Relaxed structures from a DFT study of Ni(iPr-amd)2 adsorbed on Ni/Si-terminated NiSi(111) precovered with 0.6 iPr-amd per nm²

They can include metastable forms and reference structures, such as a clean host or a free molecule. Learned potentials proposed many of the starting structures, and made any amorphous part.

A slab (C24H51N6Ni57Si64), relaxed in rev-vdW-DF2 with the first 68 atoms held:
202
Lattice="12.7812 0 0 -2.3901 12.0786 0 0 0 30" pbc="T T F"
Si 12.391 1.375 6
Si 5.402 4.395 6
Si 11.195 7.415 6
Si 4.207 10.434 6
Ni 7.761 0.351 6.214
Ni 0.773 3.371 6.214
Ni 6.566 6.391 6.214
Ni -0.422 9.41 6.214
Si 2.795 2.331 6.349
Si 8.588 5.351 6.349
Si 1.6 8.37 6.349
Si 7.393 11.39 6.349
Si 8.068 2.721 6.425
Si 1.08 5.741 6.425
Si 6.873 8.76 6.425
Si -0.115 11.78 6.425
Ni 10.09 1.681 6.56
Ni 3.102 4.701 6.56
Ni 8.895 7.721 6.56
Ni 1.907 10.74 6.56
Si 5.46 0.657 6.774
Si 11.253 3.677 6.774
Si 4.265 6.697 6.774
Si 10.058 9.716 6.774
Ni 4.741 2.824 7.511
Ni 10.534 5.844 7.511
Ni 3.546 8.863 7.511
Ni 9.339 11.883 7.511
Ni 1.213 1.257 7.78
Ni 7.007 4.277 7.78
Ni 0.018 7.296 7.78
Ni 5.811 10.316 7.78
Si 7.483 0.404 8.517
Si 0.494 3.424 8.517
Si 6.288 6.443 8.517
Si -0.701 9.463 8.517
Ni 8.646 2.4 8.731
Ni 1.658 5.42 8.731
Ni 7.451 8.439 8.731
Ni 0.463 11.459 8.731
Si 10.668 1.36 8.866
Si 3.16 1.75 8.942
Si 3.68 4.379 8.866
Si 8.953 4.77 8.942
Si 9.473 7.399 8.866
Si 1.965 7.789 8.942
Si 2.485 10.419 8.866
Si 7.758 10.809 8.942
Ni 5.182 0.71 9.077
Ni 10.975 3.73 9.077
Ni 3.987 6.749 9.077
Ni 9.78 9.769 9.077
Si 6.345 2.706 9.291
Si -0.643 5.725 9.291
Si 5.15 8.745 9.291
Si -1.838 11.765 9.291
Ni -0.167 1.853 10.028
Ni 5.627 4.873 10.028
Ni -1.362 7.892 10.028
Ni 4.432 10.912 10.028
Ni 9.087 0.286 10.296
Ni 2.099 3.305 10.296
Ni 7.892 6.325 10.296
Ni 0.903 9.345 10.296
Si 8.368 2.453 11.033
Si 1.38 5.472 11.033
Si 7.173 8.492 11.033
Si 0.185 11.512 11.033
Ni 3.744 1.423 11.24
Ni 9.529 4.434 11.221
Ni 2.535 7.463 11.235
Ni 8.308 10.512 11.266
Si 5.758 0.367 11.422
Si 11.551 3.389 11.422
Si 4.537 6.383 11.412
Si 10.321 9.429 11.409
Si 2.849 9.827 11.445
Si 11.019 0.797 11.47
Si 4.05 3.763 11.5
Si 9.815 6.812 11.494
Ni 6.079 2.725 11.565
Ni -0.936 5.759 11.572
Ni 4.861 8.76 11.566
Ni -2.134 11.813 11.586
Si 1.457 1.722 11.795
Si 7.24 4.744 11.76
Si 0.248 7.755 11.79
Si 6.012 10.786 11.77
Ni 6.484 6.927 12.52
Ni -0.51 9.933 12.511
Ni 0.716 3.895 12.556
Ni 7.634 0.941 12.695
Ni 1.716 11.324 12.819
Ni 9.936 2.361 12.862
Ni 2.961 5.295 12.86
Ni 8.737 8.389 12.866
Si 3.487 1.335 13.636
Si 9.208 4.425 13.622
Si 2.191 7.335 13.635
Si 7.946 10.442 13.645
Ni 11.468 0.456 13.701
Ni 4.623 3.408 13.738
Ni 10.303 6.507 13.719
Ni 3.296 9.431 13.654
Ni 6.869 4.702 13.928
Si -0.554 5.348 13.943
Si 5.244 8.351 13.933
Ni 5.611 10.636 13.946
Si -1.758 11.39 13.941
Si 3.633 11.778 13.932
Ni 1.08 1.584 13.99
Si 11.914 2.82 14.018
Si 4.903 5.838 13.995
Ni -0.157 7.62 13.983
Si 10.713 8.883 13.997
Si 6.714 2.431 14.157
Si 1.078 9.523 14.218
Si 9.24 0.6 14.255
Si 2.355 3.49 14.268
Si 8.073 6.599 14.251
H 5.394 3.42 15.916
N 7.004 2.174 16.018
N 8.958 0.836 16.061
H 8.191 11.665 16.061
H 2.754 5.872 16.525
H 9.872 7.702 16.536
H 4.535 1.278 16.641
C 7.975 1.532 16.678
H 2.947 9.581 16.653
H 6.417 10.247 16.745
C 5.931 2.926 16.751
H 11.458 4.446 16.812
C 9.936 0.01 16.852
H 9.557 9.415 16.863
H 4.358 6.53 16.953
H 2.035 11.061 16.987
H 11.286 1.684 17.127
H 7.297 4.571 17.163
C 3.305 6.468 17.272
H 2.88 7.481 17.258
C 9.465 8.4 17.281
H -1.622 10.697 17.309
C 4.867 2.026 17.377
H 9.814 4.125 17.414
H 10.472 5.781 17.425
H 8.393 8.178 17.403
C 2.715 10.32 17.432
C 6.888 10.877 17.518
H 0.055 11.245 17.45
H 3.995 2.648 17.63
C 6.415 4.094 17.617
C 10.724 4.724 17.584
H 5.619 4.851 17.64
C 10.917 0.823 17.705
H 1.437 3.231 17.701
H 3.653 10.84 17.692
H 11.786 0.186 17.932
H 7.658 10.28 18.022
C -0.743 10.7 17.968
C 8.009 1.647 18.182
H 5.179 1.496 18.29
C -0.321 9.291 18.278
H 6.117 11.12 18.261
N 0.936 8.843 18.396
H 8.531 2.577 18.453
N -1.129 8.245 18.457
H 7.004 1.693 18.602
H 3.469 4.779 18.575
C 10.206 8.237 18.611
H 8.535 0.825 18.657
H 10.512 1.183 18.66
H 6.643 3.823 18.656
C 3.17 5.84 18.662
C 2.121 9.65 18.677
C 1.355 3.424 18.786
Ni 0.317 7.089 18.843
H -1 11.253 18.886
H 11.598 3.426 19.036
C 11.301 4.489 18.984
C 0.953 4.849 19.043
H 9.975 7.221 18.959
H 2.872 8.922 19.018
N 1.787 5.892 19.108
H 0.62 2.72 19.196
H 2.327 3.204 19.246
N -0.293 5.301 19.204
H 5.138 6.473 19.363
H 9.78 10.243 19.409
H 1.29 11.495 19.541
C 4.092 6.48 19.705
C 9.701 9.187 19.705
C 1.927 10.646 19.83
H 9.375 4.123 19.946
H 3.802 7.521 19.904
H 8.642 8.981 19.925
C 10.288 4.717 20.11
H 2.902 11.053 20.143
H 9.998 5.774 20.183
H 10.278 9.044 20.631
H 4.03 5.933 20.658
H 1.47 10.147 20.698
H 10.722 4.427 21.078

A slab (C24H51N6Ni57Si64), relaxed in rev-vdW-DF2 with the first 68 atoms held:
202
Lattice="12.7812 0 0 -2.3901 12.0786 0 0 0 30" pbc="T T F"
Si 12.391 1.375 6
Si 5.402 4.395 6
Si 11.195 7.415 6
Si 4.207 10.434 6
Ni 7.761 0.351 6.214
Ni 0.773 3.371 6.214
Ni 6.566 6.391 6.214
Ni -0.422 9.41 6.214
Si 2.795 2.331 6.349
Si 8.588 5.351 6.349
Si 1.6 8.37 6.349
Si 7.393 11.39 6.349
Si 8.068 2.721 6.425
Si 1.08 5.741 6.425
Si 6.873 8.76 6.425
Si -0.115 11.78 6.425
Ni 10.09 1.681 6.56
Ni 3.102 4.701 6.56
Ni 8.895 7.721 6.56
Ni 1.907 10.74 6.56
Si 5.46 0.657 6.774
Si 11.253 3.677 6.774
Si 4.265 6.697 6.774
Si 10.058 9.716 6.774
Ni 4.741 2.824 7.511
Ni 10.534 5.844 7.511
Ni 3.546 8.863 7.511
Ni 9.339 11.883 7.511
Ni 1.213 1.257 7.78
Ni 7.007 4.277 7.78
Ni 0.018 7.296 7.78
Ni 5.811 10.316 7.78
Si 7.483 0.404 8.517
Si 0.494 3.424 8.517
Si 6.288 6.443 8.517
Si -0.701 9.463 8.517
Ni 8.646 2.4 8.731
Ni 1.658 5.42 8.731
Ni 7.451 8.439 8.731
Ni 0.463 11.459 8.731
Si 10.668 1.36 8.866
Si 3.16 1.75 8.942
Si 3.68 4.379 8.866
Si 8.953 4.77 8.942
Si 9.473 7.399 8.866
Si 1.965 7.789 8.942
Si 2.485 10.419 8.866
Si 7.758 10.809 8.942
Ni 5.182 0.71 9.077
Ni 10.975 3.73 9.077
Ni 3.987 6.749 9.077
Ni 9.78 9.769 9.077
Si 6.345 2.706 9.291
Si -0.643 5.725 9.291
Si 5.15 8.745 9.291
Si -1.838 11.765 9.291
Ni -0.167 1.853 10.028
Ni 5.627 4.873 10.028
Ni -1.362 7.892 10.028
Ni 4.432 10.912 10.028
Ni 9.087 0.286 10.296
Ni 2.099 3.305 10.296
Ni 7.892 6.325 10.296
Ni 0.903 9.345 10.296
Si 8.368 2.453 11.033
Si 1.38 5.472 11.033
Si 7.173 8.492 11.033
Si 0.185 11.512 11.033
Ni 9.53 4.443 11.228
Ni 2.532 7.475 11.233
Ni 3.738 1.434 11.298
Ni 8.293 10.508 11.272
Si 11.028 0.79 11.442
Si 11.564 3.397 11.418
Si 4.533 6.384 11.41
Si 10.309 9.419 11.42
Si 2.823 9.869 11.429
Si 5.762 0.359 11.479
Si 4.046 3.786 11.459
Si 9.817 6.819 11.482
Ni 4.836 8.759 11.524
Ni 6.065 2.714 11.595
Ni -0.938 5.757 11.566
Ni -2.132 11.792 11.564
Si 1.444 1.713 11.777
Si 7.242 4.739 11.759
Si 0.234 7.755 11.761
Si 5.998 10.789 11.839
Ni 6.489 6.923 12.515
Ni -0.511 9.926 12.508
Ni 0.734 3.901 12.599
Ni 7.692 0.921 12.651
Ni 9.961 2.329 12.83
Ni 2.944 5.298 12.844
Ni 8.724 8.376 12.873
Ni 1.751 11.366 12.908
Ni 11.524 0.412 13.642
Si 9.17 4.338 13.618
Si 2.123 7.291 13.583
Ni 3.265 9.348 13.583
Si 3.388 1.356 13.698
Ni 4.499 3.423 13.695
Ni 10.283 6.46 13.697
Si 7.939 10.435 13.655
Si 5.248 8.372 13.838
Si 6.482 2.41 13.939
Si 11.916 2.792 13.939
Ni 6.826 4.667 13.93
Si -0.582 5.32 13.933
Ni -0.205 7.593 13.937
Si -1.703 11.38 13.91
Ni 1.07 1.581 13.958
Si 4.89 5.834 13.958
Si 10.684 8.868 14.037
Ni 5.582 10.668 14.056
Si 8.089 6.528 14.196
Si 1.057 9.472 14.184
Si 9.354 0.607 14.299
Si 2.287 3.619 14.37
Si 3.396 11.479 14.455
Ni 7.208 0.83 15.366
H 7.05 8.478 15.873
H 3.319 6.16 15.965
N 9.26 0.869 16.104
N 1.982 4.002 16.078
H 0.64 11.067 16.17
H 11.004 2.845 16.302
H 5.378 3.555 16.264
N 3.322 11.472 16.321
H 9.439 12.033 16.285
H 4.59 1.1 16.409
H 2.026 7.332 16.378
H 0.59 1.649 16.502
C 1.448 5.246 16.531
H 10.619 6.364 16.503
C 9.009 2.165 16.632
C 2.457 6.354 16.617
N 7.749 2.429 16.739
H 7.746 4.532 16.67
H 7.118 10.986 16.653
H 2.957 2.337 16.81
N 5.035 9.956 16.823
H 9.898 4.111 16.891
H 0.094 7.421 16.93
C 4.659 0.188 17.029
C 10.159 3.049 16.977
N 0.239 5.304 16.963
C 6.949 8.393 16.966
H 1.883 9.351 17.042
C 3.801 10.297 16.963
H 2.504 0.38 17.111
H 4.883 7.861 17.065
C 0.857 11.657 17.076
C 7.413 11.95 17.086
C 2.151 3.001 17.166
C 5.788 3.848 17.24
C 7.304 3.728 17.294
H 7.231 7.37 17.26
C 8.926 11.989 17.257
C 0.887 2.194 17.413
H 5.497 4.896 17.414
C 5.521 8.694 17.423
H 7.675 9.085 17.423
C -0.257 6.563 17.542
C 10.997 6.573 17.515
H 0.076 2.882 17.686
H 2.838 6.391 17.652
C 2.766 9.469 17.685
H 10.616 7.561 17.818
H 9.257 11.072 17.773
H 11.63 0.767 17.867
H 3.159 8.48 17.92
H 10.518 2.863 18.003
H 5.332 3.227 18.02
H 0.69 11.018 17.954
H 1.033 1.468 18.23
H 10.597 5.818 18.21
H 6.108 1.127 18.349
C 9.115 0.02 18.441
C 5.14 0.613 18.417
H 3.463 4.296 18.368
H 5.637 11.993 18.357
C 2.596 3.638 18.488
H 2.435 9.931 18.625
C 7.744 3.907 18.756
H 9.346 0.991 18.908
H 4.409 1.296 18.873
H 8.83 3.965 18.889
H 1.773 4.212 18.938
C 0.23 6.741 18.986
C 5.514 8.702 18.962
H 7.31 4.84 19.146
H 1.323 6.807 19.064
H 7.101 11.321 19.12
H 2.862 11.835 19.097
H 2.864 2.843 19.199
H 5.812 7.707 19.33
H 6.245 9.428 19.341
H 7.361 3.076 19.369
H -0.197 7.661 19.413
H 4.539 8.947 19.4
H -0.108 5.892 19.602

A slab (C24H51N6Ni57Si64), relaxed in rev-vdW-DF2 with the first 68 atoms held:
202
Lattice="12.7812 0 0 -2.3901 12.0786 0 0 0 35" pbc="T T F"
Si 12.391 1.375 6
Si 5.402 4.395 6
Si 11.195 7.415 6
Si 4.207 10.434 6
Ni 7.761 0.351 6.214
Ni 0.773 3.371 6.214
Ni 6.566 6.391 6.214
Ni -0.422 9.41 6.214
Si 2.795 2.331 6.349
Si 8.588 5.351 6.349
Si 1.6 8.37 6.349
Si 7.393 11.39 6.349
Si 8.068 2.721 6.425
Si 1.08 5.741 6.425
Si 6.873 8.76 6.425
Si -0.115 11.78 6.425
Ni 10.09 1.681 6.56
Ni 3.102 4.701 6.56
Ni 8.895 7.721 6.56
Ni 1.907 10.74 6.56
Si 5.46 0.657 6.774
Si 11.253 3.677 6.774
Si 4.265 6.697 6.774
Si 10.058 9.716 6.774
Ni 4.741 2.824 7.511
Ni 10.534 5.844 7.511
Ni 3.546 8.863 7.511
Ni 9.339 11.883 7.511
Ni 1.213 1.257 7.78
Ni 7.007 4.277 7.78
Ni 0.018 7.296 7.78
Ni 5.811 10.316 7.78
Si 7.483 0.404 8.517
Si 0.494 3.424 8.517
Si 6.288 6.443 8.517
Si -0.701 9.463 8.517
Ni 8.646 2.4 8.731
Ni 1.658 5.42 8.731
Ni 7.451 8.439 8.731
Ni 0.463 11.459 8.731
Si 10.668 1.36 8.866
Si 3.16 1.75 8.942
Si 3.68 4.379 8.866
Si 8.953 4.77 8.942
Si 9.473 7.399 8.866
Si 1.965 7.789 8.942
Si 2.485 10.419 8.866
Si 7.758 10.809 8.942
Ni 5.182 0.71 9.077
Ni 10.975 3.73 9.077
Ni 3.987 6.749 9.077
Ni 9.78 9.769 9.077
Si 6.345 2.706 9.291
Si -0.643 5.725 9.291
Si 5.15 8.745 9.291
Si -1.838 11.765 9.291
Ni -0.167 1.853 10.028
Ni 5.627 4.873 10.028
Ni -1.362 7.892 10.028
Ni 4.432 10.912 10.028
Ni 9.087 0.286 10.296
Ni 2.099 3.305 10.296
Ni 7.892 6.325 10.296
Ni 0.903 9.345 10.296
Si 8.368 2.453 11.033
Si 1.38 5.472 11.033
Si 7.173 8.492 11.033
Si 0.185 11.512 11.033
Ni 3.729 1.422 11.221
Ni 9.521 4.441 11.236
Ni 2.534 7.485 11.245
Ni 8.333 10.482 11.217
Si 5.756 0.376 11.409
Si 11.526 3.362 11.418
Si 4.541 6.406 11.412
Si 9.824 6.808 11.448
Si 10.323 9.421 11.41
Si 11.036 0.743 11.502
Si 4.025 3.796 11.496
Si 2.843 9.848 11.472
Ni 6.051 2.745 11.573
Ni -0.938 5.736 11.56
Ni 4.856 8.793 11.585
Ni -2.102 11.779 11.587
Si 0.257 7.736 11.745
Si 1.441 1.734 11.77
Si 7.23 4.743 11.792
Si 6.054 10.784 11.795
Ni 0.687 3.911 12.527
Ni 6.474 6.932 12.536
Ni 7.695 0.889 12.556
Ni -0.556 9.914 12.603
Ni 1.74 11.419 12.819
Ni 9.949 2.29 12.856
Ni 2.949 5.376 12.86
Ni 8.748 8.333 12.857
Si 3.395 1.396 13.611
Si 9.175 4.325 13.638
Si 2.22 7.455 13.641
Si 8.046 10.394 13.619
Ni 11.61 0.397 13.731
Ni 4.505 3.492 13.725
Ni 10.285 6.43 13.664
Ni 3.283 9.548 13.722
Si 6.429 2.34 13.939
Si -0.589 5.294 13.948
Ni -0.115 7.546 13.901
Si 5.231 8.406 13.949
Ni 1.074 1.716 13.954
Si 11.879 2.814 14.036
Ni 6.82 4.619 13.984
Si 4.897 5.878 14.031
Si 10.69 8.718 14.046
Ni 5.65 10.677 13.977
Si -1.397 11.553 14.009
Si 3.701 11.9 13.995
Si 9.355 0.465 14.226
Si 8.075 6.512 14.198
Si 1.056 9.687 14.244
Si 2.292 3.602 14.251
N 10.799 9.463 15.642
C -1.022 10.598 15.725
N 0.387 10.141 15.794
H 8.163 8.557 16.185
H 10.117 6.807 16.416
H 2.748 8.755 16.489
H 1.602 0.449 16.668
H 10.341 11.885 16.729
H 1.302 7.767 16.833
H 8.423 10.217 16.772
C -1.378 11.611 16.816
C 10.196 8.943 16.895
C 8.681 9.161 16.948
H 2.698 11.264 16.893
H -1.127 7.335 17.136
C 1.01 9.916 17.119
C 10.563 7.48 17.164
C 1.873 8.654 17.15
C 1.836 11.129 17.568
H 1.246 12.056 17.552
H 10.637 9.533 17.713
H 0.188 9.758 17.84
H -1.195 11.252 17.838
H 8.287 8.864 17.933
H 10.189 7.177 18.156
H 2.246 8.487 18.172
H 2.222 10.976 18.59
H -0.637 7.297 19.804
H -0.443 11.18 20.032
H -2.201 11.461 20.17
H 1.018 7.765 20.278
C -0.041 7.817 20.568
H -0.334 8.875 20.578
H 1.333 0.648 20.657
C -1.227 11.641 20.652
H 3.766 1.351 21.458
H 10.445 6.664 21.594
H 3.853 10.945 21.692
H 0.096 6.13 21.865
C -0.245 7.179 21.945
H -1.566 9.998 21.959
C -1.216 11.035 22.062
H 2.288 1.585 22.408
C 11.063 7.147 22.366
C 3.324 1.234 22.461
H 10.678 8.164 22.53
N 0.114 10.918 22.641
H 9.562 11.696 22.599
C 4.227 10.976 22.726
H 5.263 11.35 22.709
N 0.579 7.844 22.938
C 0.991 11.878 22.91
C -2.199 11.734 23.01
H 5.69 0.785 23.104
H 4.227 9.946 23.11
H 0.452 0.714 23.161
H 3.874 1.882 23.156
H 1.018 5.186 23.328
H 10.942 6.592 23.308
Ni 1.218 9.581 23.393
N 1.977 11.341 23.646
C 3.337 11.874 23.594
C 1.425 7.258 23.779
H -2.199 11.24 23.991
C 1.477 5.794 24.116
H 2.514 5.458 24.255
N 2.212 8.201 24.311
H 4.8 7.499 24.751
H 7.302 0.461 24.938
C 6.299 0.012 24.996
H 0.929 5.593 25.05
H 4.649 9.217 25.172
C 4.386 8.2 25.49
H 3.992 11.144 25.544
H 5.649 0.681 25.577
C 2.869 8.026 25.601
H 2.688 6.988 25.938
H 2.305 10.003 26.315
H 4.869 8.01 26.461
C 2.246 8.957 26.647
H 1.182 8.716 26.791
H 2.76 8.862 27.615

A slab (C8H17N2Ni56Si64), relaxed in rev-vdW-DF2 with the first 68 atoms held:
147
Lattice="12.7812 0 0 -2.3901 12.0786 0 0 0 30" pbc="T T F"
Si 12.391 1.375 6
Si 5.402 4.395 6
Si 11.195 7.415 6
Si 4.207 10.434 6
Ni 7.761 0.351 6.214
Ni 0.773 3.371 6.214
Ni 6.566 6.391 6.214
Ni -0.422 9.41 6.214
Si 2.795 2.331 6.349
Si 8.588 5.351 6.349
Si 1.6 8.37 6.349
Si 7.393 11.39 6.349
Si 8.068 2.721 6.425
Si 1.08 5.741 6.425
Si 6.873 8.76 6.425
Si -0.115 11.78 6.425
Ni 10.09 1.681 6.56
Ni 3.102 4.701 6.56
Ni 8.895 7.721 6.56
Ni 1.907 10.74 6.56
Si 5.46 0.657 6.774
Si 11.253 3.677 6.774
Si 4.265 6.697 6.774
Si 10.058 9.716 6.774
Ni 4.741 2.824 7.511
Ni 10.534 5.844 7.511
Ni 3.546 8.863 7.511
Ni 9.339 11.883 7.511
Ni 1.213 1.257 7.78
Ni 7.007 4.277 7.78
Ni 0.018 7.296 7.78
Ni 5.811 10.316 7.78
Si 7.483 0.404 8.517
Si 0.494 3.424 8.517
Si 6.288 6.443 8.517
Si -0.701 9.463 8.517
Ni 8.646 2.4 8.731
Ni 1.658 5.42 8.731
Ni 7.451 8.439 8.731
Ni 0.463 11.459 8.731
Si 10.668 1.36 8.866
Si 3.16 1.75 8.942
Si 3.68 4.379 8.866
Si 8.953 4.77 8.942
Si 9.473 7.399 8.866
Si 1.965 7.789 8.942
Si 2.485 10.419 8.866
Si 7.758 10.809 8.942
Ni 5.182 0.71 9.077
Ni 10.975 3.73 9.077
Ni 3.987 6.749 9.077
Ni 9.78 9.769 9.077
Si 6.345 2.706 9.291
Si -0.643 5.725 9.291
Si 5.15 8.745 9.291
Si -1.838 11.765 9.291
Ni -0.167 1.853 10.028
Ni 5.627 4.873 10.028
Ni -1.362 7.892 10.028
Ni 4.432 10.912 10.028
Ni 9.087 0.286 10.296
Ni 2.099 3.305 10.296
Ni 7.892 6.325 10.296
Ni 0.903 9.345 10.296
Si 8.368 2.453 11.033
Si 1.38 5.472 11.033
Si 7.173 8.492 11.033
Si 0.185 11.512 11.033
Ni 3.73 1.418 11.223
Ni 9.525 4.439 11.232
Ni 8.343 10.484 11.23
Ni 2.516 7.493 11.269
Si 5.762 0.381 11.408
Si 11.532 3.365 11.419
Si 4.529 6.408 11.416
Si 9.839 6.802 11.45
Si 10.357 9.429 11.413
Si 11.038 0.747 11.501
Si 4.019 3.796 11.503
Si 2.839 9.857 11.458
Ni 6.051 2.747 11.574
Ni -0.932 5.74 11.567
Ni 4.855 8.79 11.584
Ni -2.105 11.786 11.566
Si 1.438 1.733 11.777
Si 7.236 4.739 11.789
Si 0.222 7.765 11.777
Si 6.057 10.779 11.787
Ni 7.708 0.883 12.55
Ni 0.691 3.917 12.54
Ni 6.477 6.913 12.522
Ni -0.552 10.008 12.695
Ni 8.703 8.3 12.809
Ni 1.765 11.432 12.838
Ni 9.953 2.285 12.862
Ni 2.942 5.38 12.872
Si 3.411 1.41 13.62
Si 9.182 4.327 13.632
Si 8.084 10.39 13.618
Ni 11.618 0.394 13.737
Ni 4.51 3.5 13.733
Ni 10.289 6.423 13.668
Si 2.159 7.439 13.66
Ni 3.292 9.525 13.683
Si 6.435 2.339 13.941
Si -0.539 5.356 13.937
Si 5.239 8.378 13.939
Si 10.619 8.754 13.913
Ni 1.077 1.7 13.961
Si 11.885 2.827 14.023
Ni 6.832 4.613 13.98
Si 4.912 5.872 14.028
Ni -0.174 7.646 13.96
Ni 5.68 10.65 13.978
Si 3.739 11.895 13.992
Si 9.35 0.466 14.237
Si 8.073 6.516 14.237
Si 1.067 9.691 14.238
Si -1.442 11.522 14.153
Si 2.291 3.595 14.266
H 2.851 9.627 15.941
H 9.675 11.966 15.872
N 0.857 10.063 16.015
N -1.277 11.067 15.997
C -0.273 10.468 16.643
H 9.318 9.62 16.662
C 10.283 11.568 16.714
C 2.124 9.756 16.769
H 1.695 7.629 16.886
H 2.645 11.857 16.912
H 0.725 1.466 16.998
C 9.39 10.491 17.332
H 8.377 10.908 17.442
C 2.147 8.417 17.508
C 2.657 10.958 17.548
C 0.167 0.717 17.581
H 3.196 8.138 17.69
H 3.704 10.76 17.825
H 11.985 1.166 17.869
H -0.834 9.086 18.144
C -0.432 10.112 18.097
H 9.716 10.144 18.321
H 0.728 0.509 18.503
H 1.633 8.429 18.478
H 2.106 11.184 18.472
H 0.519 10.117 18.627
H -1.12 10.772 18.621
